An O vacancy defect in Li2TaNbO6 (R3, #146) (Wyckoff position 9b at (0.05, 0.34, 0.78)) was studied in hybrid DFT (HSE06) (remark: further charges may be stable), where its zero phonon line (hole capture at charge +1) equals 4.30 eV, its relaxation energy (hole capture at charge +1) equals 1.02 eV, its mean phonon energy (hole capture at charge +1) equals 62 meV, its lower bound on the Huang Rhys factor (hole capture at charge +1) equals 16.3, its classical barrier to nonradiative capture (hole capture at charge +1) equals 2.64 eV and its emission peak if radiative (hole capture at charge +1) equals 3.28 eV.
Within hybrid DFT (HSE06), an O vacancy defect in θ-Al2O3 is found to have a net spin moment (charge +2) of 0 μB, a net spin moment (charge 0) of 0 μB and a net spin moment (charge -1) of 1 μB.